Na₂Cu₄Te₃ (P-3m1, No. 164) by r2SCAN => calculated density 5.65 g/cc, cohesion energy 2.97 eV atom⁻¹, electronic density of states at the Fermi level N(E_F) 0.01 per eV per atom
CaBi2Se4 (R-3m) by rev-vdW-DF2 => calculated density 6.49 g/cc, energy above the lowest-energy combination of other phases 19 meV atom⁻¹